[r2SCAN+rVV10] clean (0001) surface of β-Si₃N₄, surface Si atom (bonded to 3 N, and to O of the adsorbate; 0.2 Å below the adsorbate-free surface's top heavy atom) beside reacted EtOH (split into C2H5O (on Si) and H (on N)), coverage 0.67 per nm² (remark: the surface is metastable, as it has a lower form; other products may be lower): shortest bond length Si-N = 1.71 Å, longest bond length Si-N = 1.80 Å, bond length Si-O (to the adsorbate) = 1.60 Å